DFT results

DFT (PBEsol) predicts that MgPtIn4 (space group I4/mcm) has a DOS within ~0.4 eV of E_F of 0.373 states/eV per atom.
DFT (r2SCAN) gives Y3Cu2In3 (space group P-62m, hexagonal) an average volume per atom of 22.9 Å³/atom.
SOGGA predicts that the (110) facet of Fe2HfF8 (space group I-42m, tetragonal) (7.0 Å film) has an electron affinity (EA) of 5.36 eV.
DFT-LDA predicts that Ni6In2N (space group Fm-3m) (remark: doubtful: the average over energy may be far from the value at the Fermi level itself, and can even change the other way) has a DOS within ~0.4 eV of E_F of 0.625 states/eV per atom.
DFT (PBEsol) gives the (100) surface of Ag2GeSSe2 (space group Cmc21) (12.1 Å film) a surface energy per unit area of 0.12 J/m^2.
DFT (PBEsol) predicts that the (100) surface of BaZn2Al5 (space group Immm) (8.5 Å film) has a workfunction of 3.78 eV.
DFT (r2SCAN) gives KZrO3 (space group C2/m, monoclinic) an electron band mass of 1.08 m₀.
DFT (r2SCAN) predicts that Se substituting for P (next to 3 Al and 1 In) in InAl3PAs3 (space group P3m1) (1 in 6) has a theoretical maximum bandgap in the neighbourhood of the Fermi energy of 1.065 eV and a theoretical E_LUMO − E_HOMO of 0.000 eV.
DFT (PBEsol) gives Ca substituting for Ga in B2 CoGa (space group Pm-3m) (6.25% Ca) a DOS within ~0.4 eV of E_F of 0.566 states/eV per atom.
DFT (r2SCAN) predicts that the (110) facet of HfCu2In (space group Fm-3m, cubic) (4.5 Å film) has a DOS within ~0.2 eV of E_F of 0.690 states/eV per atom.
hybrid DFT (HSE06) gives As substituting for O (next to 1 Sn) in Ruddlesden-Popper Ba2SnO4 (space group I4/mmm) (1 in 20) a total magnetization of the cell of 1 μ_B and a maximum local spin moment of 0.473 μ_B.
DFT (PBEsol) predicts that Mo(Cr) in SrMnCr2O8 (space group P-3, trigonal) (1 in 6) (remark: not the ground state) has an energy of substitution of -0.62 eV.
hybrid DFT (HSE06) gives the (010) facet of ordered Rb0.5K0.5C (space group Pnma, orthorhombic) (8.6 Å film) an ionization energy of 4.30 eV.
hybrid DFT (HSE06) predicts that a neutral Sn vacancy in Ru2GeSn (space group P4/mmm) (32-atom cell) has a DOS within ~0.4 eV of E_F of 0.236 states/eV per atom.
DFT (PBEsol) gives the (100) facet of CaPt2AlGe (space group P4/nmm, tetragonal) (8.2 Å film) a DOS within ~0.2 eV of E_F of 0.500 states/eV per atom.
DFT (PBEsol) gives Pd7Ag6 (space group R-3m, rhombohedral) a K_0 of 147 GPa.
DFT (PBEsol) gives YLu3Sc4In2N10 (space group C2, monoclinic) a theoretical bandgap of 0.69 eV.
SevenNet-0 (machine-learned potential) predicts that V(Ag)^{0} in Cs5AgO2Te (space group P4/mmm, tetragonal) (36-atom cell, from the pure elements) has a defect formation energy of 1.70 eV.
DFT (PBEsol) gives a neutral I interstitial in LiAg3I4 (space group I-42m) (32-atom cell) a theoretical maximum bandgap in the neighbourhood of the Fermi energy of 1.123 eV and a theoretical E_LUMO − E_HOMO of 0.000 eV.
DFT (PBEsol) gives V(Ga)^{0} (site 2 of 3) in Mg2AgGa8 (space group P4/mmm, tetragonal) (33-atom cell, from the pure elements) a defect formation energy of 0.59 eV.
rVV10 gives a sheet of HfSn2S4Se2 (space group C2/m, monoclinic) (2 layers) an electron band mass of 0.68 m₀.
DFT (PBEsol) predicts that Re(Ta) in KTaO3 (space group Pm-3m, cubic) (1 in 7) (remark: doubtful: the moment doesn't fit the electron count, so bands are partly filled on this k-mesh) has a total magnetization of the cell of 1.73 μ_B and a maximum local spin moment of 1.001 μ_B.
EAM (force field) gives ZrAgAl (space group P63/mmc) (remark: doubtful: it relaxed to a cell whose proportions differ from the given one's by over 8%) an elastic modulus C44 of 16.32 GPa, a VRH Poisson's ratio of 0.376, a polycrystalline longitudinal sound velocity of 4.662 km/s, a transverse sound velocity v_t of the polycrystalline aggregate of 2.082 km/s and a Debye characteristic temperature from elastic data of 259.8 K.
DFT (r2SCAN) predicts that the (110) facet of Cu2SnSSe2 (space group Cmc2_1, orthorhombic) (11.8 Å film) has an ionization energy of 5.18 eV.
DFT (r2SCAN) predicts that a neutral I vacancy (site 1 of 2) in Cs2NbClI5 (space group I4mm) (36-atom cell) has a DOS within ~0.4 eV of E_F of 0.796 states/eV per atom.
DFT-LDA predicts that P substituting for S in Al2SSe2 (space group I41md) (1 in 6) (remark: doubtful: it includes the strain energy of another functional's geometry) has an energy of substitution of 2.76 eV.
hybrid DFT (HSE06) predicts that Zn substituting for Ga (next to 1 As and 3 Sb) in In5Ga2As3Sb4 (space group Cm) (1 in 6) has a theoretical E_LUMO − E_HOMO of 0.000 eV.
DFT (r2SCAN) predicts that V(In)^{0} in Ca4Au5In (space group P4/mmm, tetragonal) (40-atom cell) has a DOS within ~0.4 eV of E_F of 0.513 states/eV per atom.
hybrid DFT (HSE06) predicts that the (10-10) facet of La4AuAg2Ga (space group R-3m, rhombohedral) (4.6 Å film) (remark: doubtful: it includes the strain energy of another functional's geometry) has a surface energy per unit area of 0.88 J/m^2.
DD-RSH-CAM+SOC gives V(Zr)^{0} in Pb2ZrTiO6 (space group Cm, monoclinic) (40-atom cell) a theoretical maximum bandgap in the neighbourhood of the Fermi energy of 2.512 eV and a theoretical E_LUMO − E_HOMO of 2.512 eV.
DFT-LDA gives Se(S) (next to 2 Ta and 1 W) in Ta3WS6Te2 (space group P1, triclinic) (1 in 24) (remark: doubtful: it includes the strain energy of another functional's geometry) an energy of substitution of 0.76 eV.
DFT (PBEsol) gives YBiO4 (space group P2/c) a ΔH_f of -2.09 eV atom⁻¹.